DFT results

Formula; Space group; Case; Functional; Remark; Result
Ti3Rh2AgAu; No. 65; -; r²SCAN; the magnetic order is undecided; "largest atomic moment 0.68 μB; magnetisation 0.17 T; size of the spin polarisation at Fermi level 13 %; lead of parallel spins over the best other order 3 meV per magnetic atom"
WMoN4H4; No. 187; -; HSE; -; calculated band gap 2.09 eV
Zr7VNi8As8; Pm; -; r²SCAN; -; bulk modulus 166 GPa
ThTi2O6; C2/c; -; r²SCAN; -; net magnetic moment 0.00 μB per atom
SrCaEr6Ir14Si14; P4mm; -; r2SCAN, for its lowest face; -; "surface energy 0.37 J/m²; work function 2.66 eV"
Sb8Te; No. 12; -; r2SCAN+rVV10; -; net magnetic moment 0.00 μB per atom
Ta3W8N18; No. 38; -; r²SCAN; -; calculated band gap 0.00 eV
sillimanite (Al2SiO5); -; (010) facet; r²SCAN; -; ionization potential 8.25 eV
Ta6Ru6AsTe23; No. 8; -; r²SCAN; -; volume 27.2 Å³ per atom
MoCoAl; No. 216; -; r²SCAN; -; volume 14.7 Å³ per atom
LiCuCdSiSe4; No. 82; -; HSEsol; -; "calculated least direct gap 2.43 eV; calculated band gap with spin-orbit coupling 2.35 eV; density 4.79 g/cm³; energy above competing phases 3 meV/atom"
Mo7Se8; P-1; -; r²SCAN; the magnetic order is undecided; "largest atomic moment 1.80 μB; magnetisation 0.08 T; size of the spin polarisation at Fermi level 32 %; lead of parallel spins over the best other order 0.0 meV per magnetic atom"
RbBa2Sr2BiCu2O8; No. 2; -; r²SCAN; -; volume 17.0 Å³ per atom
GaAs3O9; No. 9; -; r²SCAN; -; "shear modulus 37 GPa; Young's modulus 90 GPa"
Co2FeSi; No. 216; -; r²SCAN; -; "shear modulus 92 GPa; Young's modulus 240 GPa"
Li2ZnZr2N4; No. 156; -; HSE; -; formation energy -1.10 eV per atom
Mg2PN3 (100) surface; No. 36; -; RPBE; -; adsorption energy of H by RPBE 0.57 eV
MgVO2; No. 166; -; r2SCAN+U; -; calculated least direct gap 2.68 eV
Hf2TaSi2 (210) surface; No. 127; -; GGA-PBEsol; -; work function 4.15 eV
hP16-WB3; No. 194; compare: structure; BEEF-vdW; -; "formation energy in BEEF-vdW -0.282 eV per atom; spread of the formation energy over BEEF-vdW's ensemble 0.042 eV per atom; spread of the energy above the lower structure in its try's report 2 meV per atom; share of the ensemble in which it lies below the lower structure in its try's report 0.00 %"
ThGeSe3; No. 11; -; r2SCAN+D4; -; net magnetic moment 0.00 μB per atom
CrAl2C2; No. 5; -; r²SCAN; -; "density 3.76 g/cm³; energy above competing phases 268 meV/atom; cohesive energy 5.08 eV/atom; states at Fermi level 0.10 per eV per atom"
Sc4Ag3Ga; P4/mmm; -; r²SCAN; -; "shear modulus 39 GPa; Young's modulus 103 GPa"
Zr5PdGe2; No. 63; -; a learned potential, on a structure that the potential relaxed and DFT didn't; -; "volume by a learned potential, on a structure that it relaxed and DFT didn't 19.54 Å³ per atom; formation energy by a learned potential, on a structure that it relaxed and DFT didn't -0.682 eV per atom; energy above rivals by a learned potential, on a structure that it relaxed and DFT didn't 82 meV per atom"
NbW2S5Cl; No. 164; -; HSE06+D3; -; volume 17.2 Å³ per atom
Co3Ni2Pt; No. 5; -; r²SCAN; -; "density 11.73 g/cm³; energy above competing phases 55 meV/atom; cohesive energy 4.89 eV/atom; states at Fermi level 0.81 per eV per atom"
Al2(NH)(NH2)N; P21; -; r²SCAN; -; bulk modulus 49 GPa
AgAs2O6; No. 12; -; r²SCAN; -; volume 11.0 Å³ per atom
Y2AlGeSi; No. 44; -; r²SCAN; -; bulk modulus 88 GPa
FeIrAl2 (111) surface; No. 225; -; r²SCAN; -; work function 4.23 eV
Mg3WO6; Pc; -; r2SCANh; -; "calculated least direct gap 4.65 eV; density 5.79 g/cm³"
LiHCO3; No. 4; -; HSE; -; calculated least direct gap 8.13 eV